r2SCAN run on Fe2CoGa [F-43m] finished: shear modulus of elasticity = 58 GPa, Young modulus = 156 GPa
r2SCAN run on Ba2Ir5B4 [Fmmm] finished: shear modulus of elasticity = 100 GPa, Young modulus = 252 GPa